With r2SCAN, we obtain for NiSi3P3 (P21, #4) a crystallographic density Dx of 3.52 g/cm3.

Calculations on GaOF (P41212, #92) with r2SCAN yield a number of electrons in occupied 4s states per Ga atom of 0.5, an occupied Ga 4s band center relative to the valence band maximum of -5.74 eV, a number of electrons in occupied 4p states per Ga atom of 0.7, an occupied Ga 4p band center relative to the valence band maximum of -3.64 eV, a number of electrons in occupied 2p states per O atom of 5.0 and an occupied O 2p band center relative to the valence band maximum of -1.99 eV.

Calculations on CaZr2Pd9 (P4/mmm) with r2SCAN yield a shortest Zr–Pd distance of 2.76 Å, a shortest Pd–Pd bond length of 2.81 Å and a shortest Ca–Pd distance of 2.85 Å.

Calculations on AlMoO(PO4)2 (P4/ncc) with r²SCAN+U yield a bulk modulus of 33 GPa.

With r2SCAN, we obtain for BaCd2F7 (I4/mmm) an average Bader volume per Ba atom of 20.8 Å^3, an average Bader volume per Cd atom of 13.5 Å^3 and an average Bader volume per F atom of 12.7 Å^3.

With r2SCAN, we obtain for Sc3Ag4Ge2Si2 (Immm, #71) a g(EF) of 0.24 per eV per atom.

Calculations on Sc3CoIn3Ge2 (P-62m, #189) with r2SCAN yield a ρλ along the worst axis of 30.6 ×10⁻¹⁶ Ω m².

Calculations on LaHfCu (P4/nmm, #129) with r2SCAN yield a bulk modulus of 63 GPa.

With r2SCAN, we obtain for Cu2PdIn (F-43m, #216) a g(EF) of 0.32 per eV per atom.

Calculations on HoWC2 (Pnma) with r2SCAN yield an electric field gradient Vzz at W of 19.9 ×10²¹ V/m² and a η of the EFG at W of 0.47.

With r²SCAN+U+rVV10, we obtain for NbVCl6 (P-31m, #162) a ΔEf of -1.5 eV/atom.

With r2SCAN, we obtain for Sc3ZnGa2 (P-3m1, #164) a number of electrons in occupied 4p states per Ga atom of 2.7 and a Ga 4p-band center vs. EF (occupied states) of -2.46 eV.

With r2SCAN, we obtain for AgHg6F12 (R-3, #148) a ρλ along the worst axis of 60.0 ×10⁻¹⁶ Ω m².

With r²SCAN+U+rVV10, we obtain for Fe(CO3)2 (P-3, #147) a g(EF) of 0.19 per eV per atom.

With r2SCAN, we obtain for SrCa3Si4 (Pmm2) a ρλ along the worst axis of 69.0 ×10⁻¹⁶ Ω m².

With r2SCAN, we obtain for Fe2B3 (P63/mmc) an optical absorption per unit volume of a small spherical particle in water between 400 and 700 nm of 10 μm²/μm³ and an optical absorption per unit volume of a small spherical particle in water between 700 and 1350 nm of 4.8 μm²/μm³.